Calculated properties

## Pd$_4$S (No. 114)
r2SCAN+D3(BJ) results
volume: 15 Å³/atom